* tetragonal In$_{2}$ZnGeN$_{4}$ (space group No. 121): vdW-DF2 volume 15 Å³/atom
* orthorhombic Cr$_{2}$VTiN$_{4}$ (space group No. 47): GGA-PBEsol (remark: doubtful) net magnetic moment 0.5 μB/atom
* Zr2TaVGe2 (space group Immm): MACE-MPA-0 (machine-learned potential) bulk modulus 142 GPa
* In5AlP4Sb2 (space group Cm), -1% uniaxial strain along [010]: GGA-PBEsol energy relative to the unstrained cell 0.693 meV/atom, uniaxial stress, positive in tension -0.802 GPa
* triclinic PtNi$_{3}$Pd$_{8}$ (space group No. 1), -0.8% strain applied along the [100] axis: GGA-PBEsol density of states within about 0.4 eV of the Fermi level 1.600 states/eV per atom, spin polarisation near the Fermi level -42.53 %, largest spin moment on one atom 0.937 μB, energy relative to the unstrained cell 0.392 meV/atom, uniaxial stress, positive in tension -1.094 GPa
* BaCrSe3 (space group Pm-3m), on the lattice of BaMoSe3: r²SCAN-L net magnetic moment 0.6 μB/atom
* perovskite thallium manganese fluoride, +2% strain applied along the [001] axis: GGA-PBEsol density 7.002 g/cm³, mean distance to the nearest neighbour 2.275 Å, shortest distance from Tl to its first shell of neighbours 2.957 Å, longest distance from Tl to its first shell of neighbours 2.996 Å, mean transverse strain -0.606 %; vs experiment: unstrained TlMnF3 (cubic perovskite, Pm-3m): density = 6.79 g/cm³
* Co2PtNi3 (space group P3m1), -2.4% biaxial strain in the (0001) plane: AM05 density of states within about 0.2 eV of the Fermi level 1.179 states/eV per atom, spin polarisation near the Fermi level -70.52 %, largest spin moment on one atom 1.717 μB